Computed values

| Compound | Space group | System | experiment | Method | Remark | Net magnetic moment [μB/atom] |
|---|---|---|---|---|---|---|
| ordered MnSe<sub>0.5</sub>Te<sub>0.5</sub> | P2/m, #10 | - | - | PBEsol+U | - | 0.00 |
| ferrous chromite (FeCr<sub>2</sub>O<sub>4</sub>) | Fd-3m, #227 | -1% strain applied along the [110] axis | unstrained FeCr2O4 (spinel, Fd-3m): saturation moment per atom = 0.11 μB | PBEsol | - | 0.28 |
| Pd<sub>2</sub>Co<sub>5</sub> | C2/m, #12 | +3% (100) biaxial strain | - | LDA | - | 1.30 |
| L12 NiPt<sub>3</sub> | Pm-3m, #221 | - | - | r²SCAN | - | 0.00 |
| VMg<sub>7</sub> | Fm-3m, #225 | - | - | r²SCAN | not the ground state | 0.39 |
| Cr<sub>4</sub>La<sub>2</sub>Ba<sub>2</sub>O<sub>11</sub> | Cmmm, #65 | - | - | r²SCAN | - | 0.00 |
| Co2NiCu | I4/mmm | - | - | TPSS | - | 0.97 |
| Ti<sub>2</sub>NiFeO<sub>6</sub> | R3, #146 | +2% (0001) biaxial strain | - | PBE+U | - | 0.60 |
| trinickel aluminide (Ni<sub>3</sub>Al) | Pm-3m, #221 | cell parameters taken from Pt<sub>3</sub>Al | unstrained Ni3Al (L12, Pm-3m): saturation moment per atom = 0.0575 μB | LDA | - | 0.19 |
| BiFeS3 | R3m | - | - | r²SCAN | doubtful | 0.60 |
| OsNbLi<sub>2</sub>O<sub>6</sub> | R3, #146 | -2.4% (0001) biaxial strain, out-of-plane dimension fixed | - | PBE | - | 0.24 |
| Al<sub>8</sub>Mn<sub>4</sub>La | I4/mmm, #139 | - | - | PW91 | - | 0.65 |
| ZnCuGe<sub>2</sub>O<sub>6</sub> | R3, #146 | - | - | PBE | doubtful | 0.10 |
| Fe<sub>2</sub>BaP<sub>2</sub>O<sub>8</sub> | P-1, #2 | under uniaxial strain of +2.4% in the [010] direction, other dimensions fixed | - | PBE | - | 0.62 |
| SrLaCoO4 | Cmcm | - | - | PBE | - | 0.16 |
| NiPtFeMn | Pmmm, #47 | - | - | LAK | - | 2.03 |
| Sn<sub>2</sub>Fe<sub>3</sub>Ni<sub>3</sub> | P-6m2, #187 | - | - | PBEsol | - | 0.89 |
| Co<sub>2</sub>Fe<sub>3</sub>V<sub>3</sub> | P-4m2, #115 | -0.5% (001) biaxial strain | - | LDA | - | 0.94 |
| L10 GaMn | P4/mmm, #123 | at 3 gigapascals | - | AM05 | - | 1.23 |
| FeBi<sub>2</sub>ScO<sub>6</sub> | R3, #146 | sheared by +6.75% between the [11-20] and [0001] axes | - | LDA+U | not the ground state | 0.50 |
| Co<sub>3</sub>Rh | P-6m2, #187 | - | - | revPBE | - | 1.43 |
| chromous oxide (CrO) | P4<sub>2</sub>/mmc, #131 | - | - | PBEsol0 | - | 0.00 |
| Co<sub>7</sub>Ge<sub>4</sub> | P-6m2, #187 | +1.5% (0001) biaxial strain | - | LDA | - | 0.22 |
| BiGaFe<sub>3</sub> | R-3m, #166 | -0.8% (0001) biaxial strain | - | PBEsol | - | 1.24 |